Calculated properties

| Compound | Case | Method | Remark | Result |
|---|---|---|---|---|
| amorphous indium-gallium oxide (1:2 In:Ga) | O atom (neighbours Ga at 1.86 Å (which has 5 O), In at 2.04 Å (5 O), In at 2.14 Å (6 O); H at 2.26 Å; 2.26 Å from the defect) at interstitial H (charge -1; as H on metal; nearest metals Ga at 1.5 Å, Ga at 2.1 Å, In at 2.8 Å, Ga at 2.8 Å and In at 2.9 Å) | r2SCAN | such values missed their lab check; a learned potential made the glass; usually not the lowest form at this charge | nuclear quadrupole coupling constant C_Q of ¹⁷O 5.92 MHz; quadrupole asymmetry parameter η 0.49 |
| a-InGaZnO$_{4}$ at a low density of 5.53 g/cm³ | O atom (bonded to 2 In and 2 Zn; 3.98 Å from the defect) at an O vacancy holding one H (charge -1; as H on metal; the missing O was bonded to 3 In and 1 Ga; nearest metals Ga at 2.0 Å, In at 2.2 Å, In at 2.3 Å, In at 2.7 Å and In at 3.0 Å) | r2SCAN | such values missed their lab check; a learned potential made the glass; metals trap two of the electrons, and in HSE06 such forms are almost never as stable as charge +1 | nuclear quadrupole coupling constant C_Q of ¹⁷O -3.47 MHz; quadrupole asymmetry parameter η 0.14 |
| amorphous indium-gallium oxide (1:1 In:Ga) | O atom (bonded to 2 In and 1 Ga; to 3 In and 1 Ga without the defect; 2.41 Å from the defect) at an O vacancy (charge +2; the missing O was bonded to 2 In and 1 Ga; nearest metals Ga at 2.5 Å, In at 2.5 Å, In at 2.6 Å, Ga at 2.7 Å and In at 3.4 Å) | r2SCAN | such values missed their lab check; a learned potential made the glass | nuclear quadrupole coupling constant C_Q of ¹⁷O 5.17 MHz; quadrupole asymmetry parameter η 0.74 |
| amorphous indium gallium zinc oxide with an atomic ratio of In:Ga:Zn = 1:1:4 | O atom (bonded to 1 Ga and 2 Zn; 4.00 Å from the defect) at an O vacancy (charge +2; the missing O was bonded to 4 Zn; nearest metals Zn at 2.0 Å, Zn at 2.1 Å, Zn at 2.2 Å, Zn at 2.8 Å and Zn at 3.3 Å) | LAK on r2SCAN geometries | such values missed their lab check; a learned potential made the glass | nuclear quadrupole coupling constant C_Q of ¹⁷O 3.70 MHz |
| amorphous indium gallium zinc oxide with an atomic ratio of In:Ga:Zn = 10:1:1 | O atom (bonded to 3 In and 1 Zn; 3.30 Å from the defect) at an O vacancy holding two H (charge +2; as one H on metal and a hydroxyl; the missing O was bonded to 4 In; nearest metals In at 2.1 Å, In at 2.2 Å, In at 2.3 Å, In at 2.3 Å and In at 3.4 Å) | r2SCAN | such values missed their lab check; a learned potential made the glass | nuclear quadrupole coupling constant C_Q of ¹⁷O 2.17 MHz; quadrupole asymmetry parameter η 0.54 |
| amorphous In-Ga-Zn oxide (In:Ga:Zn = 2:1:1) | O atom (bonded to 2 In, 1 Ga and 1 Zn at 1.88 to 2.21 Å), defect-free, quenched sample 4 | LAK on r2SCAN geometries | such values missed their lab check; a learned potential made the glass | nuclear quadrupole coupling constant C_Q of ¹⁷O 2.96 MHz |
| amorphous-phase Ga$_{2}$O$_{3}$ | O atom (bonded to 3 Ga; 2.94 Å from the defect) at an O vacancy (charge 0; the missing O was bonded to 3 Ga; nearest metals Ga at 1.3 Å, Ga at 1.7 Å, Ga at 3.0 Å, Ga at 3.2 Å and Ga at 3.3 Å) | LAK on r2SCAN geometries | such values missed their lab check; a learned potential made the glass; includes a lasting rearrangement of the glass | nuclear quadrupole coupling constant C_Q of ¹⁷O 4.93 MHz |
| amorphous indium gallium zinc oxide with an atomic ratio of In:Ga:Zn = 5:1:6 | O atom (bonded to 2 In, 1 Ga and 1 Zn; 2.88 Å from the defect) at an O vacancy holding one H (charge +1; as H on metal; the missing O was bonded to 3 In; nearest metals In at 2.1 Å, In at 2.3 Å, In at 2.6 Å, In at 2.9 Å and In at 3.3 Å) | r2SCAN | such values missed their lab check; a learned potential made the glass | nuclear quadrupole coupling constant C_Q of ¹⁷O -2.86 MHz; quadrupole asymmetry parameter η 0.78 |
| amorphous In2O3 | O atom (neighbours In at 2.03 Å (which has 5 O), In at 2.21 Å (5 O), In at 2.29 Å (6 O), In at 2.29 Å (6 O); 2.66 Å from the defect) at an O vacancy holding one H (charge +1; as H on metal; the missing O was bonded to 4 In; nearest metals In at 1.9 Å, In at 2.2 Å, In at 2.3 Å, In at 2.5 Å and In at 3.7 Å) | HSE06 on r2SCAN geometries | such values missed their lab check; a learned potential made the glass | nuclear quadrupole coupling constant C_Q of ¹⁷O 3.24 MHz; quadrupole asymmetry parameter η 0.47 |
| amorphous In-Ga-Zn oxide (In:Ga:Zn = 1:2:1) | O atom (bonded to 2 In and 1 Ga; 3.34 Å from the defect) at interstitial H (charge -1; as a hydroxyl; nearest metals Ga at 2.4 Å, In at 2.5 Å, Ga at 3.0 Å, In at 3.3 Å and Ga at 3.3 Å) | r2SCAN | such values missed their lab check; a learned potential made the glass; metals trap two of the electrons, and in HSE06 such forms are almost never as stable as charge +1; includes a lasting rearrangement of the glass; the sign means little, as η is near 1 | nuclear quadrupole coupling constant C_Q of ¹⁷O -2.88 MHz; quadrupole asymmetry parameter η 1 |
| amorphous indium gallium zinc oxide with an atomic ratio of In:Ga:Zn = 5:1:3 | O atom (bonded to 1 In and 3 Zn at 1.97 to 2.18 Å), sample 3, generated by quenching, no defect introduced | LAK on r2SCAN geometries | such values missed their lab check; a learned potential made the glass | nuclear quadrupole coupling constant C_Q of ¹⁷O -3.95 MHz |
| amorphous gallium-zinc oxide (5:1 Ga:Zn) | O atom (bonded to 2 Ga and 1 Zn at 1.89 to 1.90 Å), sample 2, generated by quenching, no defect introduced | LAK on r2SCAN geometries | such values missed their lab check; a learned potential made the glass | nuclear quadrupole coupling constant C_Q of ¹⁷O 4.26 MHz |